DFT results

orthorhombic (Pca2_1) Hf0.5Zr0.5O2(001) ferroelectric capacitor with Ti-terminated TiN(111) electrodes at zero bias, 8 cation planes thick, ordered alloy, rock-salt TiN strained to fit the film, abrupt single-domain model, polarization counted from cubic fluorite, with W in place of the metal of the electrode's first plane at its top interface, polarized away from the top interface / r2SCAN+rVV10 (remark: not checked against measurements; the film became distorted at an interface; the reference film became distorted at an interface) / ΔΦB,n,top relative to the unmodified interface: 0.40 eV